RuZnCd5 (Immm) by HSE06 (remark: doubtful: the cell and its end members may not have kept one structure) → energy of mixing from RuZn6 and RuCd6 in the Fm-3m structure 33.71 meV/atom
RuZn3Cd3 (C2/m, No. 12) by LDA (remark: doubtful: it includes the strain energy of another functional's geometry) → energy of mixing from RuZn6 and RuCd6 in the Fm-3m structure 78.79 meV/atom